{"formula": "CuLaSn3", "sg": "#107", "xc": "DFT (PBEsol)", "volume [Å³ per atom]": 24}
{"formula": "Al2C2HfV3", "sg": "#156", "xc": "r2SCAN meta-GGA", "resistivity at 300 K [μΩ cm]": 31}
{"formula": "Ag10AuPt", "sg": "#69", "case": "+3% equibiaxial strain in (100)", "xc": "r2SCAN meta-GGA", "remark": "without LO-TO splitting", "top optical phonon [cm⁻¹]": 172}
{"formula": "Cs3Li2P2Rb", "sg": "#6", "case": "uniaxial [100] strain of +3%, laterally clamped", "xc": "HSEsol", "calculated band gap [eV]": 1.4}
{"formula": "Cl4K2Te", "sg": "#139", "xc": "DFT-LDA", "volume [Å³ per atom]": 28}
{"formula": "CaInO2Br", "sg": "C2/m", "xc": "DFT (PBEsol)", "volume [Å³ per atom]": 19}
{"formula": "AuGaLaSr", "sg": "#216", "xc": "PET-OMat-S (machine-learned potential)", "remark": "without LO-TO splitting", "top optical phonon [cm⁻¹]": 128}
{"formula": "Cs2O8S2Sr", "sg": "#166", "xc": "DFT-LDA", "calculated band gap [eV]": 6.0}
{"formula": "B4Cl3FSe4", "sg": "#38", "xc": "HSE06+D3", "density [g/cm³]": 2.632, "mean distance to the nearest neighbour [Å]": 1.730, "lattice constant a [Å]": 7.407, "lattice constant b [Å]": 6.372, "lattice constant c [Å]": 12.95, "mean distance from F to its nearest neighbour [Å]": 1.314}
{"formula": "Mg4CuGa", "sg": "I422", "case": "+1.5% biaxial strain in the (100) plane", "xc": "HSE06 hybrid DFT", "volume [Å³ per atom]": 20}
{"formula": "IrPt4", "sg": "I4/m", "case": "+2% uniaxial strain along [110]", "xc": "HSE06 hybrid DFT", "lowest optical phonon at the zone centre (negative if imaginary) [cm⁻¹]": 81.92}
{"formula": "O3SbSc", "sg": "#160", "case": "fixed InSbO3 cell", "xc": "r2SCAN meta-GGA", "mean distance to the nearest neighbour [Å]": 2.020, "mean distance from the Sc site to its 6 nearest neighbours [Å]": 2.193}
{"formula": "Sn3Si2", "sg": "Imm2", "case": "+1% uniaxial strain along [010]", "xc": "SevenNet-l3i5 (machine-learned potential)", "remark": "without LO-TO splitting", "top optical phonon [cm⁻¹]": 405}
{"formula": "IrNbPb", "sg": "#216", "xc": "PET-MAD-S 1.6 (machine-learned potential)", "shear modulus (Hill average) [GPa]": 60.20, "Young's modulus (Hill average) [GPa]": 160.8, "elastic constant C11 [GPa]": 246.5, "elastic constant C12 [GPa]": 120.8, "elastic constant C44 [GPa]": 58.49, "Poisson's ratio (Hill average)": 0.335}
{"formula": "InGaPSb", "sg": "P3m1", "xc": "HISS", "calculated smallest direct gap [eV]": 0.945}
{"formula": "CaO6SnY2", "sg": "#146", "case": "+4.5% biaxial strain parallel to (10-10), zero out-of-plane strain", "xc": "HSE06 hybrid DFT", "lowest optical phonon at the zone centre (negative if imaginary) [cm⁻¹]": 119.6}
{"formula": "Ag2SnTe3", "sg": "#44", "xc": "mBEEF", "calculated band gap [eV]": 0.0, "expt.": "Ag2SnTe3 (phase not stated): band gap 0.08 eV (electrical)"}
{"formula": "PdPt2Sc2Zr", "sg": "#15", "case": "-1% equibiaxial strain in (001)", "xc": "DFT (PBEsol)", "calculated band gap [eV]": 0.0}
{"formula": "InV2W", "sg": "#123", "xc": "r2SCAN meta-GGA", "calculated band gap [eV]": 0.0}
{"formula": "Ru4TiV3", "sg": "#123", "xc": "HSE06 hybrid DFT", "volume [Å³ per atom]": 13}
{"formula": "C2Ga2NbZr3", "sg": "#156", "case": "fixed Zr3NbAl2C2 cell", "xc": "r2SCAN meta-GGA", "resistivity at 300 K [μΩ cm]": 51}
{"formula": "Cd2CsCu2KS4", "sg": "#35", "xc": "r2SCAN meta-GGA", "energy of formation [eV per atom]": -0.9}
{"formula": "O4PtRu", "sg": "#65", "case": "+2.4% biaxial strain parallel to (001), zero out-of-plane strain", "xc": "SevenNet-0 (machine-learned potential)", "lowest optical phonon at the zone centre (negative if imaginary) [cm⁻¹]": 130.2}
{"formula": "SbSiTe3", "sg": "#148", "xc": "r2SCAN+D3(BJ)", "energy of formation [eV per atom]": -0.1}